DFT results

* PtAu$_2$Zn (space group P4mm, tetragonal): PET-OMAD-S (machine-learned potential) E$_{form}$ -0.22 eV per atom
* ordered PbHf$_{0.5}$Zr$_{0.5}$O$_3$ (space group R-3, rhombohedral): SCAN (remark: doubtful: it includes the strain energy of another functional's geometry) E$_{form}$ -2.81 eV per atom
* Gd$_2$Ge$_2$O$_7$ (space group C2/m, monoclinic): PBEsol E$_{form}$ -2.61 eV per atom
* AuAg$_4$Al (space group Cmmm, orthorhombic): PET-OMat-S (machine-learned potential) E$_{form}$ -0.12 eV per atom
* ordered Sr$_3$Si$_{0.75}$Ge$_{0.25}$O (space group Pm, monoclinic): MACE-MPA-0 (machine-learned potential) E$_{form}$ -1.41 eV per atom
* ordered Sr$_{1.5}$Ca$_{0.5}$PdNiAs$_4$ (space group Cm, monoclinic): MACE-MPA-0 (machine-learned potential) E$_{form}$ -0.75 eV per atom
* Cd$_4$PdPtCu$_6$ (space group R-3m, rhombohedral): PET-OMat-S (machine-learned potential) E$_{form}$ -0.12 eV per atom
* Hf$_3$VTe$_8$ (space group R-3m, rhombohedral), two-dimensional (2D) nanosheet, thickness 1 layer: rev-vdW-DF2 E$_{form}$ -0.56 eV per atom
* Ba$_3$NiRu$_2$Ir$_3$Sb$_2$As$_4$ (space group P1, triclinic): PET-OMat-S (machine-learned potential) E$_{form}$ -0.58 eV per atom
* BaAgP (space group P6$_3$/mmc, hexagonal): LDA (remark: doubtful: it includes the strain energy of another functional's geometry) E$_{form}$ -0.78 eV per atom
* In3Al3Se2Te4 (space group Cm): rev-vdW-DF2 E$_{form}$ -0.39 eV per atom
* Mn$_9$Si$_2$Ge (space group P-3m1, trigonal): PET-OMat-S (machine-learned potential) E$_{form}$ -0.25 eV per atom
* ZnO (space group Pbca, orthorhombic): r2SCAN+D4 E$_{form}$ -1.63 eV per atom [experiment: ZnO (wurtzite, P63mc): formation enthalpy = -83.17 kcal/mol, or -1.803 eV/atom]
* V2MoSi (space group P42/mmc): HSE06 E$_{form}$ -0.54 eV per atom
* Sn$_4$SbAs$_3$S$_2$Te$_8$ (space group Cm, monoclinic): r2SCAN+rVV10 (remark: doubtful: it includes the strain energy of another functional's geometry) E$_{form}$ -0.16 eV per atom
* Cs₂UBr₆ (space group Fm3̄m, No. 225): PET-OMat-S (machine-learned potential) E$_{form}$ -1.79 eV per atom
* Sn3Si6C (space group Imm2): LDA (remark: doubtful: it includes the strain energy of another functional's geometry) E$_{form}$ 0.36 eV per atom
* Cu2SiSe4 (space group I-42m): r2SCAN E$_{form}$ -0.29 eV per atom
* CaZnO$_2$ (space group Pnma, orthorhombic): r2SCAN+D3(BJ)-ATM E$_{form}$ -2.44 eV per atom
* ordered AgIn$_{0.5}$Ga$_{0.5}$Te$_2$ (space group I-42m, tetragonal): BEEF-vdW (remark: doubtful: it includes the strain energy of another functional's geometry) E$_{form}$ -0.25 eV per atom
* Sc2I3 (space group C2/m): LDA (remark: doubtful: it includes the strain energy of another functional's geometry) E$_{form}$ -1.33 eV per atom
* ordered Al$_{0.25}$In$_{0.5}$Ga$_{0.25}$P$_{0.25}$As$_{0.75}$ (space group Cm, monoclinic): PBEsol E$_{form}$ -0.27 eV per atom
* ZrMoSi (space group Pnma, orthorhombic): BLYP (remark: doubtful: it includes the strain energy of another functional's geometry) E$_{form}$ -0.55 eV per atom
* TiTa$_3$NbC$_4$ (space group Cm, monoclinic): PET-OMat-S (machine-learned potential) E$_{form}$ -0.71 eV per atom
* ordered Sn$_{0.5}$Ge$_{0.5}$ (space group P6$_3$mc, hexagonal): MACE-MPA-0 (machine-learned potential) E$_{form}$ 0.01 eV per atom
* LuClBr$_2$ (space group C2/m, monoclinic): LAK (remark: doubtful: it includes the strain energy of another functional's geometry) E$_{form}$ -2.37 eV per atom
* SrScHfPt$_2$ (space group I-4m2, tetragonal): r2SCAN+SOC E$_{form}$ -0.98 eV per atom
* CaS$_2$C$_2$O$_6$F$_6$ (space group R-3, rhombohedral), two-dimensional (2D) nanosheet, thickness 1 layer: rVV10 E$_{form}$ -1.75 eV per atom
* TiTaNbMo$_6$ (space group P312, trigonal): TM E$_{form}$ -0.10 eV per atom
* Hf$_2$NbAl (space group Cmcm, orthorhombic): PBEsol E$_{form}$ -0.22 eV per atom
* Si8P7N (space group Cm): vdW-DF2 E$_{form}$ -0.08 eV per atom
* Hf2Ti2Te5SSe2 (space group P1): rev-vdW-DF2 E$_{form}$ -0.96 eV per atom